Simulation summary

Co (P6₃/mmc, No. 194) ((0001)[11̄00] shear loading, all other σij = 0) was studied in PBEsol, where its length of the most stretched Co–Co bond at 10.5% shear strain equals 2.661 Å and its length of the most stretched Co–Co bond at 14% shear strain equals 2.801 Å.
Within r²SCAN, CoAl (Pm-3m) (in shear on (123) along [11-1], other stresses relaxed) (remark: run without spin, though a magnetic state lies lower at the highest stress) is found to have a length of the most stretched Co–Co bond at 0% shear strain of 2.820 Å, a length of the most stretched Co–Co bond at 1.4% shear strain of 2.834 Å, a length of the most stretched Co–Co bond at 3.5% shear strain of 2.858 Å, a length of the most stretched Co–Co bond at 7% shear strain of 2.906 Å, a length of the most stretched Co–Co bond at 10.5% shear strain of 2.961 Å and a length of the most stretched Co–Co bond at 14% shear strain of 3.020 Å.